Computed values

compound, case, method, remark, E_seg vs. slab center (negative favors segregation) [eV per La]
a free-standing (001) film of 6 cation layers cut from polar orthorhombic (Pca21) Hf0.5Zr0.5O2, "polar axis c, Hf and Zr in alternate planes, 1×2 cell, with 2 × (OH⁻ added on the positive face and H⁺ added on the negative face), doped with 1 La for Hf and 1 F for O per 53 Å² cell, dopants in the outermost cation layer at the polarization's positive face", LDA on r2SCAN+rVV10 geometries, the same calculation in r2SCAN+rVV10 missed its lab check; includes a lasting rearrangement of the host with the dopants in the middle; includes a rearrangement of a face with the dopants in the middle, -1.258
"freestanding ZrO2 membrane with (010) faces and 6 cation layers, derived from the polar oIII polymorph (Pca2_1)", "c as the polar axis, adsorbate-free 2×1 supercell of area 54 Å² containing 2 La_Zr and 1 V_O, dopants in the first cation layer from the surface", one-shot HSE06 on r2SCAN+rVV10 orbitals and geometries, the same calculation in r2SCAN+rVV10 missed its lab check; includes a lasting rearrangement of the host; the doped film is only metastable with the dopants in the middle, -0.487